At the r2SCAN level, the (11-20) surface of Fe2Co (space group P-6m2) (4.9 Å film) (remark: doubtful) shows a density of states within about 0.2 eV of the Fermi level of 0.628 states/eV per atom, a spin polarisation near the Fermi level of -40.77 % and a largest spin moment on one atom of 3.215 μB.
According to PET-MAD-S 1.6 (machine-learned potential), neutral antisite zirconium on the barium sublattice in ZrLaBa2O6 (space group No. 12) (vs. pure elements, 30 atoms/cell) has a defect formation energy of -5.92 eV.
According to HSE06, the (101) surface of Ru4MoHf5 (space group No. 123) (12.6 Å thick layer) has a work function of 3.59 eV.
At the PET-OMAD-S (machine-learned potential) level, a substitutional iodine impurity at the selenium site in SnAg2BaS2Se2 (space group No. 5) (1-in-8 replacement) shows a substitution energy of 0.59 eV.
At the r2SCAN level, VCu3Se3S (space group No. 160) shows a mean electron mass of 1.66 m_e.
According to HSE06, a substitutional mercury impurity at the gold site (14-fold site) in Ag3Au3Mg2 (space group No. 71) (1-in-12 replacement) has a substitution energy of 0.42 eV.
At the r2SCAN+rVV10 level, Cu3Ti (space group No. 194) shows a density of states within about 0.4 eV of the Fermi level of 0.872 states/eV per atom.
At the HSEsol+SOC level, Ta4Ga2N (space group Pbam) shows a density of states within about 0.4 eV of the Fermi level of 0.283 states/eV per atom.